Calculated properties

We ran HSE06 on BaVPO₆ in P312 (on the lattice of BaVAsO6) and found that its theoretical smallest direct gap is 2.696 eV.